First-principles data

Ga₃InN₄ (#156), self-localized hole | DFT (r2SCAN) (remark: no self-trapped carrier was found) | trapping energy: 0.00 eV
B1 scandium monoselenide(100) surface, top layer ScSe, then ScSe | DFT (r2SCAN) | outer atoms move out from slab middle (Sc): -0.20 Å | outer atoms move out from slab middle (Se): 0.32 Å
RbKS (Pnma), interstitial K | r²SCAN+rVV10 with HSE06 band edges | transition level above valence band (+1/0): 3.33 eV | transition level below conduction band (+1/0): 0.08 eV
3C-silicon carbide (#216), hydrogen interstitial defect complexed with an oxygen atom occupying a carbon lattice site | hybrid DFT (HSE06) | net spin moment (charge +3): 0 μB | net spin moment (charge +1): 0 μB